First-principles data

Sr2MgAu4In3 in P-4m2
functional: r²SCAN
density: 8.89 g/cm³

iridium ditelluride in Pa-3, #205
functional: r²SCAN
elastic constant (C11): 223 GPa
elastic constant (C12): 69.2 GPa
elastic constant (C44): 52.4 GPa

Ti2Cu3 in P4/nmm, #129
functional: r²SCAN
wavelength (dip in reflectance): 400 nm
reflectance (dip in reflectance): 43 %

ZnMo2O7 in P21, #4
functional: r²SCAN
electron mass (at 2° from the normal to the ab plane): 2.4 m_e
electron mass (at 2° from a): 6.9 m_e
electron mass (along b): 16 m_e

Y3GaS in Cmcm
functional: r²SCAN+rVV10
nearest neighbours (Y–S): 2.66 Å
nearest neighbours (Y–Ga): 2.97 Å

C10H5IO3 in P-1, #2
functional: r²SCAN+rVV10
elastic constant (C11): 25.7 GPa
elastic constant (C12): 8.4 GPa
elastic constant (C13): 12.1 GPa
elastic constant (C22): 19.4 GPa
elastic constant (C23): 8.4 GPa
elastic constant (C33): 46.4 GPa

KIn(SO4)2 in C2/m
functional: r²SCAN
hole mass (along b): 2.5 m_e
hole mass (at 7° from [10−1]): 3.4 m_e
hole mass (at 9° from [101]): 13 m_e

ScZr2Pd2 in P4/mbm, #127
functional: r²SCAN
bulk modulus: 126 GPa

Y4RuCd in F-43m, #216
functional: r²SCAN
formation energy: -0.33 eV/atom

BaPdIn2Sn in I4mm, #107
functional: r²SCAN
elastic constant (C11): 90.7 GPa
elastic constant (C12): 27.2 GPa
elastic constant (C13): 47.8 GPa
elastic constant (C33): 87.2 GPa
elastic constant (C44): 26.0 GPa
elastic constant (C66): 26.5 GPa

Ba6Zn5In in Cmmm, #65
functional: r²SCAN
mean Bader charge (Ba): 1.06 e
mean Bader charge (Zn): -1.01 e
mean Bader charge (In): -1.27 e

Cs2LiPa2Se6 in C2/m, #12
functional: HSE06
theoretical band gap: 1.02 eV

Ba2GeSbSe5 in Cmc21, #36
functional: r²SCAN+rVV10
states at the Fermi level: 0.075 per eV per atom

Cs3Ag2PbBr9 in P-3m1
functional: r²SCAN+rVV10
colour CIELAB (L*): 30
colour CIELAB (a*): -8
colour CIELAB (b*): 4
colour CIELAB (C*): 8

Ba2Au2Ge in C2/m, #12
functional: r²SCAN
resistivity times mean free path along worst axis: 159 ×10⁻¹⁶ Ω m²

YMg5Sn6 in C2/m, #12
functional: r²SCAN
permittivity at 633 nm (ε1): -6.5
permittivity at 633 nm (ε2): 22